MnFe<sub>6</sub>In<sub>4</sub>AlO<sub>18</sub> (space group P1, #1) | r2SCAN+U+rVV10 | resultant moment per magnetic site with spin orientations relaxed: 0.00 Bohr magnetons
FeRhO<sub>3</sub> (space group R3c, #161) | r2SCAN+U | resultant moment per magnetic site with spin orientations relaxed: 0.00 Bohr magnetons
Bi2Fe2O7 (space group Ima2) | r2SCAN | resultant moment per magnetic site with spin orientations relaxed: 0.00 Bohr magnetons